trigonal RuAs2O6 (P-31m, No. 162) was studied in DFT-r2SCAN, where its heat of formation equals -1.11 eV/atom.

orthorhombic Ti2O3 (Immm, No. 71) was studied in r²SCAN+rVV10, where its heat of formation equals -3.22 eV/atom. Experimentally, Ti2O3 (β, R-3c) has a formation enthalpy of -1520.9 kJ/mol, or -3.1526 eV/atom (298 K).

rhombohedral Li4NCl (R-3m, No. 166) was studied in DFT-r2SCAN, where its heat of formation equals -1.00 eV/atom.

monoclinic Tl2Hg3SeS3 (Cc, No. 9) was studied in r²SCAN+rVV10, where its heat of formation equals -0.31 eV/atom.